Calculated properties

MACE-MPA-0 (machine-learned potential) gives Ru<sub>3</sub>FeCr<sub>4</sub>N<sub>2</sub> in I4/mmm, no. 139 a volume of 10.9 Å³ per atom.
SevenNet-l3i5 (machine-learned potential) predicts that Sr<sub>2</sub>Cs<sub>5</sub>Sb<sub>3</sub> in I4/mmm, no. 139 has a volume of 50.5 Å³ per atom.
DFT-r2SCAN predicts that TiNbAlC in P-6m2 has a formation energy of -0.76 eV per atom.
vdW-DF2 predicts that a freestanding sheet of ReMo<sub>2</sub>S<sub>3</sub>Se<sub>3</sub> in Cm, no. 8 (2-layer slab) (remark: doubtful) has a work function of 4.50 eV.
DFT-r2SCAN predicts that an In<sub>3</sub>P<sub>2</sub>As(010) slab in Imm2, no. 44 (6.3 Å thick layer) has an ionization energy of 5.23 eV.
r2SCAN+rVV10 predicts that Na2NiO2 in Immm has a theoretical widest gap near the Fermi level of 1.244 eV and a theoretical gap between filled and empty levels of 1.244 eV.
DFT-PBE gives Ba2ScCAs in P-6m2 a lattice constant a of 4.162 Å, a lattice constant c of 10.14 Å, a density of 4.438 g/cm³, a mean distance to the nearest neighbour of 2.819 Å and a shortest distance between two atoms of 2.403 Å.
PBE+D3(BJ) predicts that a freestanding sheet of As<sub>4</sub>P<sub>3</sub>Br<sub>3</sub> in Cm, no. 8 (thickness 1 layer) has a theoretical band gap of 0.87 eV.
DFT-PBE predicts that RuNi2AgAl4 in R-3m has a lattice constant a of 4.224 Å and a lattice constant c of 21.04 Å.
DFT-PBEsol predicts that a neutral native Ga interstitial in Al<sub>2</sub>GaAs<sub>3</sub> in P3m1, no. 156 (24-atom host supercell, chemical potentials taken from the elemental phases) (remark: doubtful) has a formation energy of 2.51 eV.
DFT (LDA) gives a Hg-on-Cd substitution in rocksalt CdS (substitution level 1/16) a theoretical gap between filled and empty levels of 0.000 eV.
DFT-PBE predicts that the (11-20) surface of ScAgS2 in R3m (7.4 Å film) has an ionization energy of 5.69 eV.
GFN1-xTB (tight binding) gives Sn3Si2Ge11 in Pm a highest zone-centre vibration of the computed cell of 363.3 cm⁻¹ and an energy of mixing from Sn5Ge11 and Si5Ge11 in the Pm structure of 7.767 meV/atom.
HSE06@PBE predicts that a Ga<sub>2</sub>InP<sub>3</sub>(11-20) slab in P3m1, no. 156 (7.9 Å thick layer) has a theoretical smallest direct gap of 2.313 eV.
DFT (LDA) predicts that a freestanding sheet of TaHfSe<sub>4</sub> in C2/m, no. 12 (thickness 1 layer) has a formation energy of -0.98 eV per atom.
HSE06@PBE predicts that NaGe<sub>2</sub>N<sub>3</sub> in Cmc2<sub>1</sub>, no. 36 has a theoretical widest gap near the Fermi level of 3.598 eV and a theoretical gap between filled and empty levels of 3.598 eV.
DFT-PBE gives a cubic TiC(001) slab (17.2 Å thick layer) a density of states within about 0.2 eV of the Fermi level of 0.124 states/eV per atom.
DFT-PBEsol gives Pb3SSeTe in No. 156 a volume of 29.0 Å³ per atom.
SCAN gives WMoBa<sub>2</sub>O<sub>8</sub> in I-4, no. 82 (remark: doubtful) a hole mass (harmonic mean over directions) of 3.114 m_e.
HSE06@PBE gives a sheet of WMoSe4 in Pmmn (2 layers) an ionization energy of 5.16 eV.
DFT-PBE predicts that Al6CoNi2 in P-31m has a density of states within about 0.4 eV of the Fermi level of 0.576 states/eV per atom.
DFT-PBEsol predicts that a freestanding sheet of WNbS<sub>4</sub> has a density of states within about 0.4 eV of the Fermi level of 0.436 states/eV per atom.
DFT-PBE gives a sheet of B3PN2 (remark: doubtful: the cell and its end members may not have kept one structure) an energy of mixing from BN and BP as such sheets of 266.7 meV/atom.
PBE+D3(BJ) gives the (110) surface of γ-CuI in F-43m (8.4 Å film) an ionization energy of 4.69 eV. In experiments on CuI (F-43m), the ionisation energy is 6 eV (photoemission threshold).
MACE-MPA-0 (machine-learned potential) predicts that AlLu<sub>2</sub>Y<sub>3</sub>O<sub>9</sub> in P31m, no. 157 has a highest zone-centre vibration of the computed cell of 682.6 cm⁻¹.
DFT-PBE predicts that a neutral Cu vacancy in AlCu in P4/mmm (32-atom cell, Al-rich) has a formation energy of -0.12 eV.
PBE+D3(BJ) gives a freestanding sheet of Hf<sub>2</sub>Se<sub>3</sub>Te in Cm, no. 8 (thickness 1 layer) a cleavage energy of 0.43 J/m².
PBE+D3(BJ) predicts that the (100) surface of SrBiO2Cl in Cmcm (5.7 Å film) (remark: doubtful: it includes the strain energy of another functional's geometry) has a surface energy of 0.98 J/m².
B3LYP predicts that HfGeO4 in Pmn21 has a theoretical widest gap near the Fermi level of 4.124 eV and a theoretical gap between filled and empty levels of 4.124 eV.
DFT-PBEsol predicts that NiCo<sub>3</sub>GeSi<sub>3</sub> in Amm2, no. 38 has a volume of 11.4 Å³ per atom.
DFT-PBE gives Ti<sub>3</sub>SrBa<sub>2</sub>O<sub>9</sub> in Pmm2, no. 25 a lattice constant a of 3.974 Å, a lattice constant b of 11.92 Å and a lattice constant c of 4.147 Å.
SevenNet-l3i5 (machine-learned potential) gives a neutral Mg vacancy (site 2 of 5) in Mg5ZnO6 in Amm2 (48-atom cell, from the pure elements) a formation energy of 7.44 eV.